Crystal; Space group; Functional; Result
CaCoNiAs2; I-4m2; r²SCAN; "mean Bader charge on calcium atoms 1.41 e; mean Bader charge on cobalt atoms 0.11 e; mean Bader charge on nickel atoms -0.05 e; mean Bader charge on arsenic atoms -0.73 e"
SrLa2B18; #123; r²SCAN; "C11 475 GPa; C12 20.9 GPa; C13 19.8 GPa; C33 473 GPa; C44 93.3 GPa; C66 93.1 GPa"
Ba4Au3In; #25; r²SCAN; "barium 5d density of states at the Fermi energy per eV per barium atom 0.76; gold 5d density of states at the Fermi energy per eV per gold atom 0.035; indium 5s density of states at the Fermi energy per eV per indium atom 0.030; indium 5p density of states at the Fermi energy per eV per indium atom 0.80"
AcMnOsGe2; #119; r²SCAN; "shortest Mn–Ge distance 2.49 Å; shortest Os–Ge distance 2.49 Å; shortest Ac–Ge distance 3.32 Å"
Na4OsN3; Cc; r²SCAN; "electron effective mass along [100] 5.6 m_e; m_e* along b 17 m_e"
SrGa7; #12; r²SCAN; density of states at the Fermi energy 0.22 per eV per atom
CuSbSe; #198; r²SCAN; "n(Cu 3d) per atom summed over filled states 9.6; barycentre of the filled part of the Cu 3d band referenced to the Fermi energy -3.62 eV; n(Sb 5s) per atom summed over filled states 1.9; barycentre of the filled part of the Sb 5s band referenced to the Fermi energy -9.45 eV; n(Sb 5p) per atom summed over filled states 3.1; barycentre of the filled part of the Sb 5p band referenced to the Fermi energy -3.73 eV"
KAlSe2; #15; r2SCAN+rVV10; electron effective mass 0.28 m_e
K3NdAc2Te6; #12; r2SCAN+rVV10; ΔH_f -1.73 eV/atom
LaCu4Al; #65; r²SCAN; ΔH_f -0.28 eV/atom
YMg3Pt2; Pmc21; r²SCAN; "unscreened intraband plasma energy 4.19 eV; minimum unscreened ħω_p over polarizations 3.38 eV; lowest-energy plasmon 11.71 eV; plasmonic quality factor −ε_1/ε_2 at 633 nm 0.47; solar energy absorption of an opaque layer 35 %; daylight transmittance of a 10 nm film 27 %"
SrNb2S4; #57; r²SCAN; "E_above_hull 0.0 meV per atom; E_coh 5.47 eV/atom; density 4.50 g/cm^3"
V5B2S; I4/mcm; r²SCAN; K_0 251 GPa
Rb5InBr6; #12; HSE; theoretical electronic band gap 4.39 eV
Sr4HfZr3O12; #2; r2SCAN shifted to the HSE06 gap; "refractive index at 589 nm at 27° to the c axis 2.01; n(589 nm) at 27° from the b axis 2.01; RI at 589 nm (along a) 2.02"
C11H14N2OS; #2; r2SCAN+rVV10; "n(C 2p) per atom summed over filled states 2.8; band center ε_2p − E_VBM of occupied C states -4.78 eV; n(H 1s) per atom summed over filled states 0.7; band center ε_1s − E_VBM of occupied H states -5.48 eV; n(O 2p) per atom summed over filled states 4.6; band center ε_2p − E_VBM of occupied O states -3.73 eV"